DFT results

r2SCAN meta-GGA predicts that V3Ru3Pt2 (Pmmm) has a mean interband ε2 from 800 to 2500 nm of 56.